Calculations on RbCuHfSe3 (Cmcm, No. 63) (temperature: 600, bands: hse06, carriers: electrons, doping: 19) with perturbation theory (r2SCAN) yield an electronic dielectric constant supplied to AMSET of 7.6.